| compound | space group | case | theory | remark | lowest ω_opt(Γ) (< 0 if imaginary) [1/cm] |
|---|---|---|---|---|---|
| ordered PbS0.25Se0.5Te0.25 | F222, orthorhombic | - | GFN1-xTB (tight binding) | - | -117.7 |
| Lu | P63/mmc | -1.5% uniaxial strain along [11-20] | GGA-PBEsol | - | 71.40 |
| Pd11Mn | Immm, orthorhombic | - | PET-OMat-S (machine-learned potential) | not the ground state | 76.74 |
| ordered MgSe0.125Te0.875 | Fmm2, orthorhombic | - | MACE-MPA-0 (machine-learned potential) | - | 42.54 |
| ordered MgS0.6Se0.4 | Immm, orthorhombic | - | PET-MAD-S 1.6 (machine-learned potential) | - | 101.2 |
| CsB3S5 | P1, triclinic | - | PET-OMat-S (machine-learned potential) | - | 48.81 |
| InZn2Rh3 | P4/mmm, tetragonal | - | HSE06 hybrid DFT | - | 101.7 |
| MnCr2B4 | Immm | - | MACE-MPA-0 (machine-learned potential) | - | 203.5 |
| WIr2Co | Ama2 | - | SevenNet-0 (machine-learned potential) | - | 58.42 |
| AlIrTiSr | F-43m, cubic | - | B1WC | - | 126.1 |
| C3H5P3O8 | Cmc2_1, orthorhombic | - | rVV10 | - | 29.95 |
| Be4OsGe | F-43m | - | MACE-MPA-0 (machine-learned potential) | - | 180.3 |